Computed values

rev-vdW-DF2 run on solid C3H6AsN (SMILES C[As](C)C#N), molecular solid, P-1, 2 f.u. per primitive cell (remark: the crystal's vibrations may need more k-points) finished: lowest optical phonon frequency at Γ = 43 cm-1